Simulation summary

YPt5 (P6/mmm, no. 191)
functional: r²SCAN
electronic DOS in a window of about ±0.2 eV centered on the Fermi energy: 0.690 states/eV per atom

rock salt LuS, (001)-plane biaxial strain: -0.75%
functional: r²SCAN
electronic DOS in a window of about ±0.2 eV centered on the Fermi energy: 0.395 states/eV per atom
mean carrier speed at the Fermi energy: 9.743 10⁵ m/s
direction-averaged Drude plasma frequency: 7.471 eV
Drude ħω_p (ab-plane component): 7.495 eV
intraband plasma energy for polarisation parallel to the c axis: 7.423 eV
product of resistivity and electron mean free path, averaged over directions: 9.299 10⁻¹⁶ Ω m²

A15 Mo3Ga
functional: PBEsol
electronic DOS in a window of about ±0.2 eV centered on the Fermi energy: 0.438 states/eV per atom
G_Hill: 127.5 GPa
E_Hill: 326.8 GPa
elastic constant C11: 462.5 GPa
elastic constant C12: 142.9 GPa
elastic constant C44: 109.6 GPa

InTe (Fm-3m, no. 225)
functional: PBEsol
electronic DOS in a window of about ±0.2 eV centered on the Fermi energy: 0.452 states/eV per atom
mean carrier speed at the Fermi energy: 10.27 10⁵ m/s